Computed values

Cd4 Mg2 S5 Se1 in #25 | GGA-PBEsol | cell volume per atom 19.5 Å3/atom
Ga1 In2 N4 Sc1 in #8, -1% biaxial strain in the (100) plane | GGA-PBEsol | cell volume per atom 11.3 Å3/atom